First-principles data

[CCSD(T)//ωB97X-D3(BJ)] the gas-phase dissociative electron attachment e⁻ + SiMe2(iBu) → SiMe2 + iBu⁻ (remark: not checked against measurements): reaction threshold energy from thermochemistry at 0 K = 2.45 eV
[B2GP-PLYP-D3(BJ)//ωB97X-D3(BJ)] gas-phase dissociative ionization e⁻ + FeCpMe(CO) → FeCp(CO)⁺ + CH3 + 2 e⁻ (remark: not checked against measurements; a ground state's spin is unsure): reaction threshold energy from thermochemistry at 0 K = 9.06 eV
[ωB97M-V//ωB97X-D3(BJ)] the gas-phase ion-pair formation e⁻ + Te(tBu)F → Te(tBu)⁺ + F⁻ + e⁻ (remark: not checked against measurements): reaction threshold energy from thermochemistry at 0 K = 8.25 eV
[r2SCAN-D4//ωB97X-D3(BJ)] dissociative electron capture by Si(NH2)4 in the gas phase giving Si(NH2)3 + NH2⁻ (remark: not checked against measurements): reaction threshold energy from thermochemistry at 0 K = 4.00 eV
[B2GP-PLYP-D3(BJ)//ωB97X-D3(BJ)] the gas-phase ion-pair formation e⁻ + BF3(NHMe2) → BF2(NHMe2)⁺ + F⁻ + e⁻ (remark: not checked against measurements): reaction threshold energy from thermochemistry at 0 K = 8.87 eV
[r2SCAN-D4//ωB97X-D3(BJ)] appearance of F⁺ from gaseous ZnFCl under electron impact (co-products: ZnCl + 2 e⁻) (remark: not checked against measurements): reaction threshold energy from thermochemistry at 0 K = 22.64 eV
[CCSD(T)//ωB97X-D3(BJ)] the gas-phase ion-pair formation e⁻ + HfCl3(SMe) → HfCl3⁺ + SMe⁻ + e⁻ (remark: not checked against measurements): reaction threshold energy from thermochemistry at 0 K = 9.87 eV
[r2SCAN-D4//ωB97X-D3(BJ)] AsF⁺ + Br + 2e⁻ channel in electron ionization of gaseous AsFBr (remark: not checked against measurements): reaction threshold energy from thermochemistry at 0 K = 12.34 eV
[CCSD(T)//ωB97X-D3(BJ)] gas-phase DEA reaction WHCl + e⁻ → WCl + H⁻ (remark: not checked against measurements): reaction threshold energy from thermochemistry at 0 K = 2.24 eV
[r2SCAN-D4//ωB97X-D3(BJ)] the gas-phase dissociative electron attachment e⁻ + AlMe2(StBu) → AlMe(StBu) + CH3⁻ (remark: not checked against measurements): reaction threshold energy from thermochemistry at 0 K = 3.31 eV
[B2GP-PLYP-D3(BJ)//ωB97X-D3(BJ)] gas-phase dissociative ionization e⁻ + Hf(OMe)4(OH2) → Hf(OMe)3(OH2) + OCH3⁺ (rearranged) + 2 e⁻ (remark: not checked against measurements): reaction threshold energy from thermochemistry at 0 K = 12.40 eV
[PBE0-D3(BJ)//ωB97X-D3(BJ)] gas-phase dissociative ionization e⁻ + TiCp(OH)2 → Ti(OH)2 + Cp⁺ + 2 e⁻ (remark: not checked against measurements): reaction threshold energy from thermochemistry at 0 K = 12.21 eV
[r2SCAN-D4//ωB97X-D3(BJ)] AuI⁻ formation by electron attachment to gas-phase AuI2 with loss of a neutral iodine atom (remark: not checked against measurements): reaction threshold energy from thermochemistry at 0 K = 0.11 eV
[r2SCAN-D4//ωB97X-D3(BJ)] the gas-phase dissociative electron attachment e⁻ + IrF(CO) → Ir(CO)⁻ + F (remark: not checked against measurements; includes a large, rough spin-orbit shift): reaction threshold energy from thermochemistry at 0 K = 3.06 eV
[ωB97M-V//ωB97X-D3(BJ)] appearance of F⁺ from gaseous HfF3Cl under electron impact (co-products: HfF2Cl + 2 e⁻) (remark: not checked against measurements): reaction threshold energy from thermochemistry at 0 K = 24.34 eV
[PBE0-D3(BJ)//ωB97X-D3(BJ)] gas-phase dissociative electron attachment e⁻ + Mo(NtBu)2Me2 → Mo(NtBu)2Me⁻ + CH3 (remark: not checked against measurements; a ground state's spin is unsure): reaction threshold energy from thermochemistry at 0 K = 1.93 eV